LiBS₂ (P3m1)
functional: rev-vdW-DF2
remark: doubtful: the k-points may have missed a band edge, or a crossing of bands
electron effective mass: 0.42 m_e

InGaN₂ (P3m1)
functional: rSCAN
electron effective mass: 0.07 m_e

Pb₄SSe₂Te (Pm)
functional: MS2
remark: doubtful: the gap is so narrow that the bands may be inverted
electron effective mass: 0.21 m_e

YGa₂AlN₄ (P3m1)
functional: PBEsol
electron effective mass: 0.22 m_e

HfZr₃S₈ (I4̄2m)
functional: PBE
electron effective mass: 0.28 m_e

ScTaO₄ (Cmmm)
functional: PBE
remark: doubtful
electron effective mass: 0.86 m_e

LuScSi2O7 (C2)
functional: PBEsol
electron effective mass: 2.08 m_e

Li2ZnSnSe4 (I-4)
functional: optB88-vdW
electron effective mass: 0.25 m_e

Si₃GeN₄SeO (P1), -0.75% biaxial strain in the (100) plane
functional: PBE
electron effective mass: 0.70 m_e

SnGeO₄ (P2₁/c), +1% biaxial strain in the (001) plane
functional: PBE
electron effective mass: 0.17 m_e

Ga2Al3Sb5 (Cm), -4.5% biaxial strain in the (001) plane, other dimensions held
functional: PBEsol+D3
remark: doubtful
electron effective mass: 0.15 m_e

SnHfSi₂O₈ (Pmmm)
functional: r2SCAN+rVV10
electron effective mass: 0.51 m_e

BaSrHf2O6 (P4/mmm), +1% uniaxial strain along [110]
functional: PBE
electron effective mass: 0.49 m_e

AgHgAsS₃ (Cc), -0.5% biaxial strain in the (001) plane
functional: mBJ
electron effective mass: 0.58 m_e

PbGe₃Si₂N₈ (Pm)
functional: PBE
electron effective mass: 0.32 m_e

Ga₂Al₂B₃As₇ (I4̄m2), at 5 GPa
functional: PBE+D3
remark: doubtful
electron effective mass: 0.31 m_e

Zn2HfSnO6 (R3), at 16 GPa
functional: PBEsol
electron effective mass: 0.32 m_e

Bi2GaInS6 (P-6m2)
functional: PBE
remark: doubtful: the gap is so narrow that the bands may be inverted
electron effective mass: 0.27 m_e

SrPbZr₂O₆ (Pmm2), +1.6% biaxial strain in the (010) plane
functional: LDA
remark: doubtful
electron effective mass: 1.36 m_e

Li₄NH (I4₁/a), -1% biaxial strain in the (100) plane
functional: revPBE+D3(BJ)
electron effective mass: 0.66 m_e

ZnGeP2 (I-42d), on the lattice of CdGeP2
functional: r2SCAN+rVV10
electron effective mass: 0.08 m_e

HfZrSi₂O₈ (I4̄), +1% uniaxial strain along [001]
functional: PBEsol
electron effective mass: 6.44 m_e

KCs₃BrICl₂ (P4/mmm)
functional: LDA
electron effective mass: 0.44 m_e

Cs₂PtBr₆ (Fm3̄m)
functional: PBEsol
electron effective mass: 0.50 m_e

WMo₃S₈ (Imm2), +0.8% biaxial strain in the (010) plane
functional: GFN1-xTB (tight binding)
remark: doubtful: it relaxed to a cell whose proportions differ from the given one's by over 8%
electron effective mass: 0.80 m_e

AuAgO₈Br₂ (R3m), at 3 GPa
functional: PBE+D3(BJ)
electron effective mass: 0.43 m_e

SnTiS₄ (P3m1)
functional: r2SCAN
electron effective mass: 0.90 m_e

TiSiO₄ (Pmn2₁), on the lattice of SnSiO4
functional: SCAN
electron effective mass: 1.58 m_e

Ga₄B₃P₇ (Cm)
functional: PBE
electron effective mass: 0.34 m_e

Ba₂LaTaO₆ (R3̄), +1.5% biaxial strain in the (0001) plane
functional: r2SCAN
electron effective mass: 0.79 m_e

Zn₅STe₄ (R3m), +2.4% biaxial strain in the (0001) plane
functional: vdW-DF-C09
electron effective mass: 0.12 m_e

Ga₃AlP₃As (Cm), +3% uniaxial strain along [010], other dimensions held
functional: WC
remark: doubtful
electron effective mass: 0.10 m_e